Computed values

We ran r2SCAN+U, under hydrostatic pressure on Co2O3 (R-3c) and found that its bulk modulus K under hydrostatic loading is 276 GPa.
When BiAl(BO3)2 (R-3c, #167) is calculated with r2SCAN, under hydrostatic pressure, the bulk modulus K under hydrostatic loading is 165 GPa.
We ran r2SCAN, under hydrostatic pressure on ZnBeAlPN4 (I-4, #82) and found that its bulk modulus K under hydrostatic loading is 215 GPa.
When LiCa7Fe8Te8O48 (P1, #1) is calculated with r2SCAN+U, under hydrostatic pressure, the bulk modulus K under hydrostatic loading is 86 GPa.